r2SCAN meta-GGA predicts that the 193Ir Mössbauer spectrum of Y5Ir2Ge [I4/mcm] has an Ir quadrupole splitting of -2.91 mm/s, an EFG tensor eigenvalue Vzz for Ir of -18.3 ×10²¹ V/m² and an EFG asymmetry parameter η at the Ir site of 0.44.
HSE06 + spin-orbit coupling gives electrons in the conduction band of Mg₂TeS [I-42d] a S (900 K, doping 1e+18 cm⁻³) of -516 uV/K, a S (900 K, doping 1e+19 cm⁻³) of -327 uV/K and a S (900 K, doping 1e+20 cm⁻³) of -186 uV/K.
r²SCAN + spin-orbit coupling predicts that Co₃Fe [I4/mmm] has a magneto-crystalline anisotropy energy density K_MCA of -0.34 MJ/m³ and a magnetocrystalline anisotropy energy of -0.023 meV per magnetic atom.
r²SCAN+rVV10 gives a film of orthorhombic BaCO₃(101) on orthorhombic SrBi₂Ta₂O₉(100) a work of interfacial separation of 0.60 J/m^2 and an interface dipole potential of 0.75 eV.
r2SCAN meta-GGA gives V₄C₂SbAs [P-6m2] a maximum magnon propagation speed of 21 km s⁻¹.
HSE06 hybrid DFT predicts that titanium on the hafnium site (Ti_{Hf}) in a-Hf₃₃.₃₃O₆₆.₆₇ (remark: this method failed its lab check; a learned potential made the glass) has a σ of ε(+1/0) − E_VBM over sites of 0.22 eV.
r2SCAN meta-GGA gives IrCu₃La₆Sr₂O₁₆ [C2/m] a Curie–Weiss θ of -18 K.
r2SCAN meta-GGA gives PtPd₄V₅ [P4/mmm] an EFG tensor eigenvalue Vzz for Pt of -0.59 ×10²¹ V/m² and an EFG asymmetry parameter η at the Pt site of 0.00.